DFT results

PBE gives a (112̄0)-oriented rhombohedral In₃Ga₂P₄As surface [R3m] (6.2 Å film) a surface energy σ of 0.61 J/m².

PET-OMat-S (machine-learned potential) predicts that a (100)-oriented monoclinic PdNiSi₂ surface [P2₁] (4.5 Å film) has a surface energy σ of 0.68 J/m².

PBEsol predicts that a (100)-oriented orthorhombic ordered In₀.₈Ga₀.₂P surface [Imm2] (8.2 Å film) has a surface energy σ of 0.70 J/m².

PET-OMat-S (machine-learned potential) predicts that a (112̄0)-oriented trigonal Y₃C₂Br surface [P3̄m1] (5.4 Å film) has a surface energy σ of 1.36 J/m².

PBEsol gives the (110) surface of zinc-blende InP [F-43m] (6.2 Å film) a surface energy σ of 0.75 J/m². In the lab, it shows a surface energy of 0.86 J/m² (single crystal, (110) face, indentation bend fracture).

SevenNet-l3i5 (machine-learned potential) predicts that the (112̄0) surface of hexagonal Na₃N (sodium nitride) [P6/mmm] (4.4 Å film) has a surface energy σ of 0.11 J/m².

PET-OMat-S (machine-learned potential) gives a (111)-oriented cubic CuAl₃ surface [Pm3̄m] (11.4 Å film) a surface energy σ of 0.74 J/m².

PET-MAD-S 1.6 (machine-learned potential) gives a (010)-oriented orthorhombic Ti₃MoN₂ surface [Imm2] (8.3 Å film) a surface energy σ of 2.27 J/m².

PBEsol gives a (110)-oriented B2 AgY surface (12.7 Å film) a surface energy σ of 1.12 J/m².

PBEsol predicts that a (100)-oriented orthorhombic ordered Si₁.₅Ge₀.₅C surface [Imm2] (9.6 Å film) has a surface energy σ of 1.53 J/m².

MACE-MPA-0 (machine-learned potential) gives a (010)-oriented orthorhombic RhCo₂ surface [Immm] (7.2 Å film) a surface energy σ of 2.33 J/m².

PBE predicts that a (112̄0)-oriented rhombohedral sodium niobium oxide surface [R3c] (5.4 Å film) (remark: doubtful: it includes the strain energy of another functional's geometry) has a surface energy σ of 0.78 J/m².

r2SCAN predicts that the (0001) surface of low quartz (silicon dioxide) (10.9 Å film) (remark: doubtful: it includes the strain energy of another functional's geometry) has a surface energy σ of 2.58 J/m². Measurements on SiO2 (quartz, P3121) find a mean surface energy of 0.78 J/m² (powder).

PBE gives the (112̄0) surface of hexagonal WP (tungsten phosphide) [P6̄m2] (9.6 Å film) (remark: doubtful: it includes the strain energy of another functional's geometry) a surface energy σ of 2.43 J/m².

LDA gives a (100)-oriented orthorhombic GeSc₂SeTe₃ surface [Imm2] (8.6 Å film) a surface energy σ of 0.38 J/m².

PBEsol gives a (112̄0)-oriented rhombohedral BaSrF₂I₂ surface [R3̄m] (6.4 Å film) a surface energy σ of 0.16 J/m².

SevenNet-0 (machine-learned potential) predicts that a (112̄0)-oriented hexagonal RhCu surface [P6̄m2] (6.7 Å film) has a surface energy σ of 1.83 J/m².

SevenNet-l3i5 (machine-learned potential) predicts that the (100) surface of orthorhombic CuSe₂ (copper diselenide) [Pnnm] (9.9 Å film) has a surface energy σ of 0.21 J/m².

MACE-MPA-0 (machine-learned potential) predicts that a (100)-oriented orthorhombic MnVO₄ surface [Pmn2₁] (4.3 Å film) has a surface energy σ of 0.79 J/m².

PET-OMat-S (machine-learned potential) predicts that a (001)-oriented orthorhombic TiMo₂Si₆ surface [C222] (13.0 Å film) has a surface energy σ of 1.81 J/m².

WC gives the (11-20) surface of NbVN2 [P3m1] (4.6 Å film) (remark: doubtful: it includes the strain energy of another functional's geometry) a surface energy σ of 1.65 J/m².

r2SCAN predicts that a (112̄0)-oriented trigonal Cd₂HgSeTe₂ surface [P3m1] (4.5 Å film) has a surface energy σ of 0.19 J/m².

PW91 gives the (100) surface of TaMn [Cmmm] (11.1 Å film) (remark: doubtful: it includes the strain energy of another functional's geometry) a surface energy σ of 2.28 J/m².

LDA predicts that a (101)-oriented tetragonal Zr₂Ir surface [I4/mcm] (8.5 Å film) (remark: doubtful: it includes the strain energy of another functional's geometry) has a surface energy σ of 2.04 J/m².